We ran r²SCAN on a Ga atom (bonded to 4 O; 3.91 Å from the defect) at an O vacancy holding one H (charge -1; as H on metal; the missing O was bonded to 1 In and 2 Ga; nearest metals Ga at 1.6 Å, In at 1.6 Å, Ga at 2.2 Å, In at 3.1 Å and Ga at 3.6 Å) in a-InGaZnO$_{4}$ cooled at a rate of 3 × 10¹² K/s (remark: not checked against measurements; a learned potential made the glass; metals trap two of the electrons, and in HSE06 such forms are almost never as stable as charge +1; without the cell's charged background, about 0.2 eV higher per unit of positive charge; with the core hole its sign may differ) and found that its initial-state ΔBE(Ga 1s) vs. the Ga mean in the defect-free film is -0.11 eV and its defect-induced initial-state shift in the Ga 1s binding energy of the same atom is -0.08 eV.